Simulation summary

Q: What does PW91 give for Mo₆IrPt [Pm3̄] (remark: doubtful: it includes the strain energy of another functional's geometry)?
A: The formation energy is -0.08 eV atom⁻¹.

Q: What does PBE+D3(BJ) give for Ge9Sn2Si [Cm] (+1.5% uniaxial strain along [001], other dimensions held)?
A: The mean density of states in a window of roughly ±0.4 eV centred on E_F is 0.049 states/eV per atom.

Q: What does DFT-PBE give for a 2D form of ScAsSe₂Te?
A: The average in-plane Young's modulus Y_2D is 74.86 N/m.

Task: estimate the DFT-PBE result for Ba₃TaTi₂O₉ [P4/mmm].
Answer: mean density of states in a window of roughly ±0.4 eV centred on E_F 0.191 states/eV per atom

Task: estimate the DFT-PBE result for CoNiO₂ [P4/mmm] (remark: not the ground state).
Answer: net magnetization 1.09 μ_B/atom

Q: What does PET-MAD-S 1.6 (machine-learned potential) give for Ta₂Nb₂CN₃ [Cm] (remark: without LO-TO splitting)?
A: The top zone-centre optical mode is 767 cm^-1.

Task: estimate the DFT-r2SCAN result for Ba2ZrTiO6 [Fm-3m].
Answer: atomic volume 13.8 Å³ per atom

Q: What does DFT-PBEsol give for Li₄WO₄ [I4/m]?
A: The volumetric mass density is 5.036 g/cm3, the average nearest-neighbor distance is 1.899 Å, the unit cell dimension a is 7.708 Å, the cell length c is 3.059 Å and the mean distance d_avg of the 4 nearest atoms from the W site is 1.919 Å.

Q: What does PET-OMAD-S (machine-learned potential) give for Sb [R-3m] (remark: doubtful: it includes the strain energy of another functional's geometry)?
A: The energy relative to the R3̄m phase is 0.05 meV atom⁻¹.

Q: What does DFT-PBE give for open-framework silicon (Si24) [Cmcm] ((100) in-plane biaxial strain of +3%)?
A: The hole effective mass m_h* harmonically averaged over directions is 0.297 m0, the strain energy is 22.22 meV atom⁻¹ and the mean in-plane stress σ_∥ (positive = tensile) is 5.165 GPa.
In the lab, unstrained Si (Fd-3m) shows a hole mass of 0.56 m_e (single value).

Q: What does DFT-PBEsol give for Cd2SSe [P4/mmm]?
A: The elastic stiffness c44 is 30.27 GPa.

Q: What does HSE06@PBE give for In2SeS [R3m]?
A: The calculated band gap is 1.13 eV.

Task: estimate the DFT-PBEsol result for CsSr₂AsCl₂ [P6̄m2].
Answer: hole effective mass m_h* harmonically averaged over directions 0.687 m0

Q: What does DFT-PBE give for PbGe3SSe3 [R3m]?
A: The hole effective mass m_h* harmonically averaged over directions is 0.253 m0.

Q: What does GW (G₀W₀@PBE) give for SnSi₇ [P4̄3m]?
A: The calculated band gap is 0.63 eV.

Task: estimate the DFT-r2SCAN result for Nb₃WO₈ [Cmmm] (+1.5% equibiaxial strain in (100), other strain components zero).
Answer: average nearest-neighbor distance 2.015 Å, d_min(O–first shell) 1.926 Å and maximum distance from O to its first-shell neighbors 2.125 Å

Q: What does PET-OMat-S (machine-learned potential) give for AgCu₃Ni₂Sn₂ [Pmm2]?
A: The bulk elastic modulus is 116 GPa.

Q: What does DFT-PBE give for Mn₃IrAl₃Sn [P6̄m2]?
A: The net magnetization is 0.70 μ_B/atom.

Task: estimate the PBE+D3(BJ) result for MgZnNBr [R3m] (at 0.5 gigapascals).
Answer: effective mass of electrons 0.16 m0

Q: What does PW91 give for SiSn [P3̄m1]?
A: The mean density of states in a window of roughly ±0.2 eV centred on E_F is 0.282 states/eV per atom.

Task: estimate the PBE+U result for Mn₂FeP₂O₈ [P2₁/c].
Answer: atomic volume 12.6 Å³ per atom

Q: What does AM05 give for TaNbC₂ [R3̄m] (at 6 gigapascals)?
A: The atomic volume is 10.8 Å³ per atom.

Q: What does DFT-PBE give for Ca₂Hg₃Ge [R3̄m] (+3% strain along the [112̄0] axis, no transverse cell relaxation)?
A: The average nearest-neighbor distance is 3.132 Å, the d_min(Ge–first shell) is 3.044 Å and the maximum distance from Ge to its first-shell neighbors is 3.065 Å.

Task: estimate the DFT-r2SCAN result for NaCuVO4 [P4322].
Answer: maximum atom-resolved spin moment 0.650 μ_B

Task: estimate the PW91 result for magnesium tin nitride [P3m1] (remark: without LO-TO splitting).
Answer: top zone-centre optical mode 628 cm^-1

Q: What does DFT-PBE give for La2Mn3FeSi4 [P-4m2]?
A: The maximum atom-resolved spin moment is 2.290 μ_B.

Task: estimate the DFT-PBE result for NbPtS4 [P2/m] (at 0.5 GPa).
Answer: mean density of states in a window of roughly ±0.2 eV centred on E_F 0.619 states/eV per atom

Q: What does DFT-PBEsol give for CuZn5O6 [P3m1] (+1.5% shear strain between [11-20] and [0001])?
A: The average nearest-neighbor distance is 1.962 Å, the d_min(O–first shell) is 1.945 Å and the maximum distance from O to its first-shell neighbors is 2.003 Å.

Task: estimate the DFT-PBE result for Dy₂Fe₁₇C₃ [R3̄m].
Answer: atomic volume 12.1 Å³ per atom

Q: What does DFT-r2SCAN give for CsNaF₂ [R3̄m] (remark: doubtful)?
A: The hole effective mass m_h* harmonically averaged over directions is 2.408 m0.

Q: What does DFT-PBEsol give for AuCuSn8 [C222]?
A: The unit cell dimension a is 6.429 Å, the length of lattice vector b is 11.59 Å, the cell length c is 6.442 Å, the volumetric mass density is 8.371 g/cm3 and the average nearest-neighbor distance is 2.770 Å.

Task: estimate the DFT-PBE result for NiAs-type iron(II) oxide (uniaxial strain ∥ [112̄0]: +1.5%).
Answer: unit cell dimension a 2.848 Å, cell length c 5.454 Å, volumetric mass density 6.165 g/cm3, average nearest-neighbor distance 2.140 Å, d_min(Fe–first shell) 2.140 Å and maximum distance from Fe to its first-shell neighbors 2.144 Å
Experiment gives unstrained FeO (wüstite, Fm-3m) a density of 5.7 g/cm³.